In experiments on unstrained SiC (8H, P63mc), the band gap is 2.86 eV (indirect, exciton gap). At the PBE level, 8H-silicon carbide in P63mc (+0.75% strain applied along the [11-20] axis) shows a computed bandgap of 1.71 eV. According to PBE, Ta2O5 in Pmm2 (+2% biaxial strain in the (001) plane, other dimensions held) has a mean nearest-neighbour distance of 1.966 Å, a smallest first-neighbour distance of tantalum of 1.931 Å and a maximum distance from Ta to its first-shell neighbors of 2.600 Å. According to rev-vdW-DF2, Mo1 O6 W1 in P21/m (-3% strain applied along the [001] axis) has a unit cell dimension a of 3.847 Å, a cell length b of 3.749 Å, a lattice parameter c of 13.78 Å, a ρ_calc of 6.281 g/cc, a mean nearest-neighbour distance of 1.788 Å and a smallest first-neighbour distance of molybdenum of 1.684 Å. At the PET-MAD-S 1.6 (machine-learned potential) level, Ge2 S1 Sn2 Te3 in Cm ((010) in-plane biaxial strain of -1%) shows a volume per atom of 28.2 Å3/atom.